Task: estimate the r2SCAN meta-GGA result for trigonal Rh$_3$Si$_2$ (space group P$\bar{3}$m1).
Answer: density of electronic states at ε$_F$ 0.23 per eV per atom